Calculated properties

With r2SCAN-D4/SMD//B3LYP-D4, we obtain for aqueous Si–O scission in a Si(OSiH₃)₃-OH cluster used to model SiO₂ (H2O as the attacking species, F⁻ as the assisting anion) (3 further explicit waters, etchant at 1 mol/L, associative path) (remark: this method missed its lab check) a Gibbs energy of the reactant complex relative to the separated reactants (25 °C) of 10.0 kJ/mol, a Gibbs energy of the first transition state relative to the separated reactants (Si-O forms and 2 H transfers, 25 °C) of 58.2 kJ/mol, a Gibbs energy of the first intermediate relative to the separated reactants (adduct, 25 °C) of 48.7 kJ/mol, a Gibbs energy of the second transition state relative to the separated reactants (2 H transfers, 25 °C) of 53.9 kJ/mol, a Gibbs energy of the second intermediate relative to the separated reactants (adduct, 25 °C) of 47.8 kJ/mol and a Gibbs energy of the third transition state relative to the separated reactants (Si-O breaks, 25 °C) of 50.5 kJ/mol.
Calculations on the band of the symmetric Si-O stretch of OH bonded to Si (one mode per cell) at the reacting site after the step O-H* + SiMe3Cl → O-SiMe3* + HCl on OH-terminated amorphous SiO₂ (4.1 OH nm⁻²) (1.5 nm² cell) with rev-vdW-DF2 (remark: such values missed their lab check in r2SCAN+rVV10; one small patch, and a learned potential made the glass; the product may have lower forms) yield a harmonic wavenumber of 880 cm-1.
Calculations on zirconium (Zr) [No. 194] (in shear on (10-10) along [-12-10], other stresses relaxed) with DFT-r2SCAN yield a distance between the Zr-Zr neighbours that the load stretches most (at 7.9% shear strain) of 3.382 Å, a distance between the Zr-Zr neighbours that the load stretches most (at 8.8% shear strain) of 3.402 Å, a distance between the Zr-Zr neighbours that the load stretches most (at 9.6% shear strain) of 3.425 Å, a distance between the Zr-Zr neighbours that the load stretches most (at 10.5% shear strain) of 3.451 Å and a distance between the Zr-Zr neighbours that the load stretches most (at 14% shear strain) of 3.544 Å.
Calculations on the complex formed by Cl replacing O and F in an interstitial position (Cl_O–Fᵢ) in m-zirconium oxide (charge -1, spin 1/2, on the O site with 3 Zr at a mean 2.09 Å, about C1 symmetry, nucleus: Zr with 7 O at 2.05 to 2.28 Å, 5.63 Å from the atom with the most spin) with r2SCAN on HSE06 geometries (remark: hardly checked against measurements for such a metal; much of the isotropic part may be the PAW potential's error; the isotropic part is numerically unsure by about 3 MHz; the orbital term is left out, and may be large; the isotropic part lacks core polarization; in a test radical the isotropic part was over 25% off the all-electron value) yield an isotropic ⁹¹Zr hyperfine coupling a of -4.16 MHz.
Calculations on an In atom (with a share of the trapped electrons; neighbours O at 2.16, 2.20, 2.28 and 2.30 Å; nearest metal Zn at 2.80 Å; 1.94 Å from the defect) at an O vacancy (charge 0; the missing O was bonded to 2 In and 2 Zn; nearest metals Zn at 1.5 Å, In at 1.9 Å, In at 2.0 Å, Zn at 2.9 Å and Zn at 3.5 Å) in amorphous In-Ga-Zn oxide (In:Ga:Zn = 5:1:3) with r2SCAN ΔSCF (remark: not checked against measurements; a learned potential made the glass; the structure isn't a minimum in HSE06) yield a core-level In 3d binding-energy shift (relative to its element's mean in the defect-free film) of -0.14 eV.
Calculations on Cr_Pt at the 60° 1/2⟨110⟩ dislocation in platinum (Pt) [No. 225] (Burgers vector 1/2⟨110⟩, line along ⟨110⟩, glide plane (111), one defect per 8.3 Å of line) with DFT-PBEsol yield a distance from Cr to its nearest atom (at the core) of 2.66 Å, a Löwdin charge of Cr (at the core) of 0.42 e, a Hirshfeld moment of Cr (at the core) of 2.19 μB, a distance of its best site from the core's centre of 5.3 Å and an excess Voronoi volume of its best site in the clean core of -1.1 %.
With PBEsol ΔSCF on r2SCAN+rVV10 geometries, we obtain for an I atom (bonded to Hf, and to Ti of the surface; one of 3 alike) of intact adsorbed HfI4 on TiO₂(101) (anatase, clean surface) (coverage 0.86 per nm²) (remark: its lab check passed, but had no case like this) a core-level I 3d5/2 binding energy (from the vacuum level of the adsorbate-free surface, calibrated to one measured line) of 624.48 eV.
With BEEF-vdW on rev-vdW-DF2 geometries, we obtain for an ordered monolayer of the aminosilane C12H29NSi (O-H* + R-SiMe2(NMe2) → O-SiMe2R* + HNMe2, R = octyl) on hydroxylated rutile SnO2(110), with 4.7 terminal OH and 4.7 bridging OH per nm² (remark: this kind of calculation missed its lab check; sensitive to the slab's thickness) a packing density with the lowest energy per molecule (out of 2.33 and 3.11) of 2.33 molecules/nm².